Computed values

gaseous SbH2(OiPr), name: dihydrido(isopropoxo)antimony by CCSD(T)//ωB97X-D3(BJ) (remark: not checked against measurements) => VIE 9.86 eV, EA_adiab 0.09 eV, vertical detachment energy (VDE) of the anion 1.49 eV
bare Ir(111), C atom (bonded to 3 C and Pt) of intact adsorbed Pt(MeCp)Me3, coverage 0.98 per nm² by RPBE ΔSCF on r²SCAN+rVV10 geometries (remark: its lab check passed, but had no case like this) => binding energy of the C 1s photoemission line (zero at the Fermi level, calibrated using one measured line) 284.51 eV
pristine Mo(110), reaction MoO2Cl2 → MoO2Cl* + Cl* at a full inhibitor layer of N,N-dimethylaniline (bound by PhNMe2 → C8H10N* + ½ H2; 2.0 per nm²), 1.54 nm² supercell, gas pressure 10 Pa by transition-state theory on rev-vdW-DF2//r²SCAN+rVV10 (remark: not checked against measurements; a higher saddle may lie on the way; from a constrained structure, not a true saddle; the product can fall back, so it assumes a further step that takes 1 s; with estimated vibrations) => log10 of the net rate per site in s⁻¹ at 250 °C, ignoring competing reactions -8.6, log10 of the net rate per site in s⁻¹ at 400 °C, ignoring competing reactions -6.7, log10 of the net rate per site in s⁻¹ at 550 °C, ignoring competing reactions -5.5
NH2 adsorbed on Si(111), with one H on each top Si atom, coverage 0.87 per nm², intact by RPBE-D3//r²SCAN+rVV10 (remark: not checked against measurements; at best metastable, as a reacted form is lower in r2SCAN+rVV10; a bond of the surface opens) => energy of adsorption, negative when adsorption is favorable -1.14 eV
pre-reactive complex for gas-phase ligand exchange between CuI and Si2H6 to form CuH and SiH3SiH2I, spin singlet by ωB97X-D3(BJ) => ΔS(298 K, 1 bar) relative to separated reactants -132.5 J/(mol K), r(Cu–Si) for the extra bond linking the two reactants 2.41 Å, Mayer bond order of the additional Cu–Si bond between the two reactants 0.47, total Hirshfeld charge of the reactant 1 fragment -0.08 e
Ge(100)-(2×1):H with one H bonded to each Ge of every dimer, band of the antisymmetric deformation of CH3 bonded to N (mixed with the antisymmetric deformation of CH3 bonded to C; scissor of CH2 bonded to C and N; the higher in wavenumber of 2 such; 4 modes per cell) at the reacting site after the step Ge-H* + Hf(NEtMe)4 → Ge-Hf(NEtMe)3* + HNEtMe, 1.3 nm² surface cell by r²SCAN+rVV10 (remark: not checked against measurements; this method's intensities are noisy on Si and Ge, and weak ones by twofold or more; the product may have lower forms) => infrared band strength per cell for out-of-plane polarisation 8.8 km/mol
AlRu [Pm-3m], uniaxial tension along [100] superimposed on a constant hydrostatic tensile stress of 2 GPa, other stress components relaxed, stress and strain relative to the hydrostatic state by DFT-r2SCAN => length of the most stretched Ru–Ru bond at 0% tensile strain 2.990 Å, length of the most stretched Ru–Ru bond at 1% tensile strain 3.020 Å, length of the most stretched Ru–Ru bond at 2.5% tensile strain 3.065 Å, length of the most stretched Ru–Ru bond at 5% tensile strain 3.140 Å, length of the most stretched Ru–Ru bond at 7.5% tensile strain 3.214 Å, length of the most stretched Ru–Ru bond at 10% tensile strain 3.289 Å
clean copper (111) surface, ordered monolayer of the phosphonic acid C10H6F17O3P (R-PO(OH)2 → RPO3H* + ½ H2, R = 1H,1H,2H,2H-perfluorodecyl), surface density 3.04 molecules per nm², 1 in each cell by optB88-vdW on rev-vdW-DF2 geometries (remark: this kind of calculation missed its lab check; such changes were mostly too negative; noisy by about 0.05 eV) => work function shift ΔΦ on coating 0.22 eV